DFT results

Cu (Fm-3m), Al-Ti pair (Al on Cu's site and Ti on Cu's site), 108-site supercell, 4.41 Å apart, on lattice sites 4.37 Å apart, sharing 2 host neighbours by r2SCAN meta-GGA => change in total relaxation volume on association of the two defects -0.1 Å³, largest displacement among the host lattice atoms 0.05 Å, QTAIM atomic charge q(Al) 1.76 e, shortest Al-Cu interatomic distance 2.53 Å, offset Δr(Al) from the lattice site 0.02 Å, QTAIM atomic charge q(Ti) 1.38 e